First-principles data

crystal & space group & system & method & result \\
\hline
Sc₂Ir₆B(111) & Fm3̄m & film 13.8 angstroms in thickness & r2SCAN+SOC & E_vac − EF 5.14 eV \\
Nb2AlC MAX phase & P63/mmc & Cr substituting for Al, 1 in 8 & r2SCAN+rVV10 & DOS within ~0.4 eV of EF 0.384 states/eV per atom; spin polarization around the Fermi energy 5.47 %; M_tot per cell 3.112 μ_B; maximum local spin moment 3.576 μ_B \\
Co₂PtNi(100) & I4/mmm & film 5.4 angstroms in thickness & r²SCAN & theoretical energy gap 0.00 eV \\
magnesium orthosilicate & Cmc2₁ & arsenic substituting for silicon, 1-in-6 replacement & GGA-PBEsol & M_tot per cell 0.981 μ_B; maximum local spin moment 0.197 μ_B \\
TiMoGe₄(110) & F222 & film 6.4 angstroms in thickness & GGA-PBEsol & E_vac − EF 4.40 eV \\
C15 HfCo₂ & - & nickel substituting for cobalt, 1-in-16 replacement & r²SCAN & DOS within ~0.4 eV of EF 0.799 states/eV per atom; spin polarization around the Fermi energy -31.72 %; M_tot per cell 14.94 μ_B; maximum local spin moment 1.322 μ_B \\
ordered Ba₀.₇₅Ca₀.₂₅(110) & P4/mmm & film 16.9 angstroms in thickness & GGA-PBEsol & E_vac − EF 2.50 eV \\
ordered Cd₀.₅Hg₀.₅Te & I4̄2d & - & HISS & theoretical minimum vertical band gap 1.000 eV \\